When trigonal YPd<sub>2</sub>AgGa<sub>2</sub> (P-3m1, no. 164) is calculated with r2SCAN, the energy of formation is -0.7 eV per atom.

We ran r2SCAN on NbV2In (P4/mmm) and found that its reflectance (450 nm) is 54 %, its reflectance (550 nm) is 54 %, its reflectance (633 nm) is 53 % and its reflectance (650 nm) is 53 %.

We ran r2SCAN on rhombohedral Hf<sub>3</sub>Ni<sub>8</sub>Ga (R3m, no. 160) and found that its net moment is 0.0 μB per atom.

When tetragonal Fe<sub>4</sub>Ir<sub>2</sub>InSi (P-4m2, no. 115) is calculated with r2SCAN, the electrons per atom (filled shells, In 5p) is 2.7, the band centre from the Fermi level (filled shells, In 5p) is -4.09 eV, the electrons per atom (filled shells, Si 3p) is 3.0 and the band centre from the Fermi level (filled shells, Si 3p) is -5.07 eV.